First-principles data

| formula | symmetry | system | theory | remark | result |
|---|---|---|---|---|---|
| Nb5Si2 | P4/mbm | - | r2SCAN | - | formation energy per atom -0.51 eV per atom |
| RuAu3P3 | Pmn2_1 | - | r²SCAN+rVV10 | - | net magnetization 0.00 μ_B/atom |
| manganese(II) orthovanadate | Cmce | - | r²SCAN+U | - | formation energy per atom -2.30 eV per atom |
| FeAuSi2 | P21 | - | r2SCAN | the magnetic order is undecided | highest magnetic moment on any atom 1.18 Bohr magnetons; saturation magnetisation μ_0M_s 0.00 T; magnitude of the spin polarisation P at the Fermi energy 0.00 %; energy change from FM to the most stable non-FM ordering -1 meV per magnetic atom |
| Al5BiP4 | R-3m | - | r²SCAN+rVV10 | - | volumetric mass density 4.34 g/cm³; decomposition energy (negative if stable) 267 meV per atom; cohesion energy 3.86 eV per atom; density of states at the Fermi level 0.26 per eV per atom |
| CdMn2UO6 | R3 | - | r²SCAN+U+rVV10 | - | formation energy per atom -2.42 eV per atom |
| ScOsO4 | P21212 | - | r2SCAN | - | rigidity modulus 86 GPa; E-modulus 226 GPa |
| K2NiF4-type Ba2RuO4 | - | - | r2SCAN | - | cell volume per atom 15.5 Å3/atom |
| SrCaSi | P-62m | - | LAK | - | calculated direct gap Eg^dir 0.18 eV; calculated band gap in the presence of spin-orbit coupling 0.18 eV |
| V5FeNi2 | P-4m2 | - | r2SCAN | - | bulk modulus K 191 GPa |
| Ru4As3 | Pnma | - | r2SCAN | - | rigidity modulus 64 GPa; E-modulus 173 GPa |
| RuSi3 | P-1 | - | r2SCAN | - | formation energy per atom -0.31 eV per atom |
| AcAgOSe | P4/nmm | - | AFQMC on the volume (with the RPA's size correction) | - | equilibrium volume V0 from auxiliary-field QMC 21.04 Å3/atom; relative change in cell volume on going from DFT to auxiliary-field QMC -1.6 %; B0 (AFQMC) 66 GPa |
| Ca2Ge2O6(O2) | P-1 | - | r2SCAN | - | cell volume per atom 14.3 Å3/atom |
| Mn3FeAl11 | P1 | - | r2SCAN | - | cell volume per atom 14.0 Å3/atom |
| RaRhCuH6 | P2_12_12_1 | - | r2SCAN | - | cell volume per atom 11.2 Å3/atom |
| Cs3Sb3O8 | C2 | no spin | r2SCAN | - | volumetric mass density 4.99 g/cm³; cohesion energy 3.81 eV per atom |
| NbCr2C2 | R-3m | (0001) surface | r2SCAN | - | WF 4.09 eV |
| CuInSnGeAs4 | I-4 | - | r2SCAN | - | net magnetization 0.00 μ_B/atom |
| alpha-strontium dibromide | - | - | HSE06 | - | calculated direct gap Eg^dir 5.54 eV |
| Sc2Ti3Be2B8N2 | P-3m1 | - | PBEsol | - | rigidity modulus 233.4 GPa; E-modulus 528 GPa |
| Ge2TcO6 | Pbcn | - | HSE06 | - | cell volume per atom 9.7 Å3/atom |
| PbPtS3 | Pnma | - | r²SCAN+rVV10 | - | net magnetization 0.00 μ_B/atom |
| MnCrN2 | P4/mmm | - | r2SCAN | - | formation energy per atom -0.72 eV per atom |